Simulation summary

Compound  System  Method  Remark  Result
the aqueous cleavage of the In-O bond of In(OH)2(H2O)-OIn(OH)2(H2O) (a cluster model of In2O3) by HBr  3 further explicit waters, etchant at 1 mol/L, its parts already together, a path on which the metal first binds the new group  PBE0-D3(BJ)/SMD//B3LYP-D4  this method missed its lab check; a structure keeps a stray imaginary mode; the metal has fewer neighbors than in many solids, so may react far more easily than its film; the metal may hold too few waters; ωB97M-V's barriers on metals are below measured ones; forms with a further bridge, which can be much lower, were left out  Gibbs energy barrier at 25 °C (largest rise from the reactants or any minimum reached first) 27.5 kJ/mol; log10 of the Eyring rate per bond in s⁻¹ (25 °C, 1 mol/L of preassociated etchant) 8.0
substrate-free Hf$_{0.5}$Zr$_{0.5}$O$_{2}$ film 3 cation layers thick, cut parallel to the ($\bar{1}$11) plane of the monoclinic P21/c crystal  Hf and Zr in alternate planes, bare  r²SCAN+rVV10  not checked against measurements  surface stress along the cell's 6.73 Å edge (positive if tensile) 3.77 N/m; surface stress perpendicular to the cell's 6.73 Å edge (positive if tensile) 2.26 N/m; magnitude of the shear surface stress along the cell's 6.73 Å edge 0.11 N/m
a-InZnO (In:Zn = 2:1)  Zn atom (bonded to 5 O; 3.44 Å from the defect) at an O vacancy holding one H (charge -1; as H on metal; the missing O was bonded to 3 In and 1 Zn; nearest metals Zn at 1.8 Å, In at 1.8 Å, In at 2.2 Å, Zn at 2.9 Å and In at 3.2 Å)  HSE06 on r²SCAN geometries  such values missed their lab check; a learned potential made the glass; it may ionize in a larger cell; metals trap two of the electrons, and in HSE06 such forms are almost never as stable as charge +1  quadrupole coupling C_Q of ⁶⁷Zn 14.7 MHz
bare WC(0001), ending in W  reaction [C6H5N]H* + Ru(EtCp)2 → [C6H5N]Ru(EtCp)* + EtCpH (Ru(EtCp)2 = bis(ethylcyclopentadienyl)ruthenium) at a full inhibitor layer of aniline (bound by aniline → C6H6N* + ½ H2; 3.4 per nm²), 0.88 nm² cell, gas at 10 Pa  transition-state theory on r²SCAN+rVV10  not checked against measurements; crowded by its periodic images; the product can fall back, so it assumes a further step that takes 1 s; with estimated vibrations  log10 of the net rate per site in s⁻¹, ignoring competing reactions (150 °C) -17.6; log10 of the net rate per site in s⁻¹, ignoring competing reactions (250 °C) -17.0; log10 of the net rate per site in s⁻¹, ignoring competing reactions (350 °C) -15.4